Simulation summary

compound & symmetry & system & functional & remark & result \\
\hline
ZrSb & Cmcm, #63 & (1 1 1) surface & r2SCAN meta-GGA & - & E$_{vac}$ − E$_{F}$ 4.11 eV \\
Sr$_{2}$Ca$_{3}$LaCu$_{2}$Zn$_{4}$Si$_{6}$ & C2/m, #12 & (1 0 1) surface & r2SCAN meta-GGA & - & E$_{vac}$ − E$_{F}$ 3.55 eV \\
La$_{23}$CmCu$_{23}$AuBi$_{32}$ & P1, #1 & - & r²SCAN+rVV10 & the magnetic order is undecided & largest local moment 6.85 μ_B; μ$_{0M}$ 0.04 T; energy change from FM to the most stable non-FM ordering 0.0 meV per magnetic atom \\
Cd(SH)Br & P6$_{3}$mc, #186 & (21$\bar{3}$0) surface & r²SCAN+rVV10 & - & surface formation energy 0.32 J/m^2 \\
Fe$_{2}$Pd$_{7}$ & Fmmm, #69 & - & r2SCAN meta-GGA & - & largest local moment 3.54 μ_B; μ$_{0M}$ 0.81 T; magnitude of the spin polarisation of the Fermi-level density of states 44 %; energy change from FM to the most stable non-FM ordering 56 meV per magnetic atom \\
Na$_{4}$Pt$_{7}$Ga$_{6}$ & Im$\bar{3}$m, #229 & (2 1 1) surface & r2SCAN meta-GGA & - & E$_{vac}$ − E$_{F}$ 3.43 eV \\
Nb2C & Pbcn & - & r2SCAN meta-GGA & - & net spin moment 0.00 Bohr magnetons per atom \\
Cd4Ta2O9 & P-3c1 & (10-14) surface & r2SCAN meta-GGA & - & surface formation energy 0.99 J/m^2 \\
Y$_{2}$MnV$_{2}$Si$_{3}$O$_{12}$ & I4$_{1}$/acd, #142 & - & r²SCAN+U & - & net spin moment 0.00 Bohr magnetons per atom \\
Ba$_{4}$Al$_{6}$O$_{12}$Te & I$\bar{4}$3m, #217 & - & r2SCAN meta-GGA & - & net spin moment 0.00 Bohr magnetons per atom \\
Co2TaAl & Fm-3m & - & r2SCAN meta-GGA & - & formation energy from the elements -0.50 eV per atom \\
LaThCN & P4/nmm & - & r2SCAN meta-GGA & - & net spin moment 0.00 Bohr magnetons per atom \\